Task: estimate the DFT-HSE06 result for Li1 Lu1 Na1 S4 Sb1 (P2/m).
Answer: average electron effective mass 0.41 m_e

Task: estimate the WC result for Cu.
Answer: near-Fermi-level density of states (DOS, window half-width ≈ 0.2 eV) 0.292 states/eV per atom and mean carrier speed at the Fermi energy 11.16 10⁵ m/s

Q: What does DFT (LDA) give for Al9 Ni1 Ru2 Ti4 (P4mm) (remark: doubtful: it includes the strain energy of another functional's geometry)?
A: The heat of formation is -0.44 eV/atom.

Task: estimate the WC result for Cr1 Hf5 (Cmmm) (remark: doubtful: it includes the strain energy of another functional's geometry).
Answer: heat of formation 0.10 eV/atom

Task: estimate the PET-OMat-S (machine-learned potential) result for Ni1 Ru9 (P-6m2) (under biaxial strain of -3.6% in the (0001) plane).
Answer: V/N 12.8 Å³ per atom

Q: What does MACE-MPA-0+D3(BJ) (machine-learned potential) give for Na2MnSiSe4 (P-4) (-0.5% biaxial strain in the (100) plane) (remark: doubtful: the cells may differ in a second way, such as a distortion that only some of them made, so their differences needn't come from the stated change)?
A: The V/N is 23.2 Å³ per atom.

Q: What does PET-OMat-S (machine-learned potential) give for TaMoAsP (Imm2)?
A: The heat of formation is -0.55 eV/atom.

Task: estimate the MACE-MPA-0 (machine-learned potential) result for La1 Mg1 O1 P1 (R-3m).
Answer: elastic constant C44 58.18 GPa, νH 0.275, polycrystalline P-wave velocity 5.944 km/s, vt (polycrystal) 3.311 km/s and Debye temperature from elastic constants 407.1 K

Q: What does r2SCAN+rVV10 give for C1 Cl6 Ga4 O1 (R3m)?
A: The D_calc is 2.901 g/cc, the mean distance to the closest neighbouring atom is 1.990 Å, the a-axis length is 12.16 Å, the lattice constant c is 6.971 Å and the average Ga-site bond length (first coordination sphere) is 2.240 Å.

Task: estimate the SCAN result for Mo1 Ni1 Pt1 V1 (Pmmm) (remark: doubtful: it includes the strain energy of another functional's geometry).
Answer: heat of formation -0.40 eV/atom

Q: What does optB86b-vdW give for As1 Cs2 Hg2 P1 Rb2 (Pm)?
A: The calculated VBM–CBM gap is 0.00 eV.

Q: What does DFT-r2SCAN give for Ni2 Sb2 Zr1 (I4/mmm)?
A: The D_calc is 8.247 g/cc, the mean distance to the closest neighbouring atom is 2.614 Å, the a-axis length is 3.838 Å, the lattice constant c is 12.36 Å and the average Sb-site bond length (5 nearest neighbors) is 2.594 Å.